r²SCAN+rVV10 gives N2H4 adsorbed on hydroxylated monoclinic HfO2(001), with 7.6 bridging OH per nm² (coverage 0.95 per nm², intact) (remark: not checked against measurements) an adsorption energy E_ads (negative = exothermic) of -1.49 eV.

DD-r²SCAN gives a nickel dopant on an yttrium site in bixbyite yttrium oxide (on the Y site with 6 O neighbours at a mean 2.28 Å, net spin 2 μB at charge -1 and 1 μB at charge -2, in a metastable form at charge -2) (remark: one vibration describes it poorly; from an extrapolated curve; such values missed their lab check) a HR factor, q = -2, starting at the q = -1 geometry of 83.

HSE06 predicts that Al on Si's site next to Al on Si's site in Si2N2O (Cmc21) (charge +1, spin 3/2, about C1 symmetry, nucleus: N with 2 Si at 1.77 Å and 1 Al at 1.90 Å, 2.88 Å from the atom with the most spin) has a smallest-magnitude principal value of the ¹⁴N hyperfine tensor of -3.98 MHz, a principal component of A(¹⁴N) with the second-largest magnitude of -4.09 MHz, a largest-magnitude principal value of the ¹⁴N hyperfine tensor of 32.6 MHz and a part of the ¹⁴N hyperfine constant a_iso due to core-electron spin polarization of -12.0 MHz.

r²SCAN-D4//ωB97X-D3(BJ) predicts that the gas-phase abstraction Cu(P(CH3)3)Cp + O → Cu(P(CH2)(CH3)2)Cp + OH (remark: the same calculation in ωB97M-V missed its lab check on activation energies; the saddle lies below the separated products) has an enthalpy of activation at 298 K (triplet pathway, from separated reactants) of -151.8 kJ/mol.

harmonic transition-state theory on rev-vdW-DF2 predicts that SiH3Cl* → SiH3* + Cl* on the Si-terminated TaSi2(10-12) surface with 7.9 CH3/nm² preadsorbed (1.53 nm² cell) (remark: this method missed its lab check on clean surfaces' barriers; the surface itself rearranges; the layer has a lower arrangement that the search missed; the barrier may be far too high, as the path may not begin at the reactant's lowest pose; the saddle has no imaginary mode on a rigid slab; further bonds break past the saddle) has a log10(k_rev/s⁻¹) at 300 °C, per site at unit coverages of -1.7.

PBEsol ΔSCF on r²SCAN+rVV10 geometries predicts that an O atom (in C5HF6O2; bonded to C, and to Ga of the surface; O-C 1.32 Å, O-surface Ga 1.87 Å) of reacted hexafluoroacetylacetone (enol) (split into C5HF6O2 (on Ga and N) and H (on N)) on bare GaN(10-10) (coverage 1.01 per nm²) (remark: its lab check passed, but had no case like this; other products may be lower) has an O 1s binding energy (referenced to the vacuum level of the adsorbate-free surface, calibrated to one measured line) of 536.85 eV.

transition-state theory with Eckart tunneling on PBE0-D3(BJ)//ωB97X-D3(BJ) gives the gas-phase protolysis ScCp3 + N2H4 → Sc(NH2NH)Cp2 + CpH (remark: the same calculation in ωB97M-V missed its lab check on rates) a decadic logarithm of the reaction rate constant in cm³ per molecule per second at 100 °C in the high-pressure limit of -13.7, a decadic logarithm of the reaction rate constant in cm³ per molecule per second at 200 °C in the high-pressure limit of -13.9, a decadic logarithm of the reaction rate constant in cm³ per molecule per second at 300 °C in the high-pressure limit of -14.0 and a decadic logarithm of the reaction rate constant in cm³ per molecule per second at 400 °C in the high-pressure limit of -14.1.

HSE06+D3(BJ)//r²SCAN+rVV10 gives Rh_6/SiO2(101) (α-cristobalite, 2.4 OSiMe3 nm⁻², 2.4 OH nm⁻²) (lowest form found, unreacted with the surface) (remark: the same calculation in r2SCAN+rVV10 missed its lab check; may include a change of the surface itself; an atom lies within the surface; includes a change of depth between the clusters; rests on an intact structure that is metastable against reacting with the surface) an energy required to break up into separate 4- and 2-atom clusters on the surface of 2.75 eV.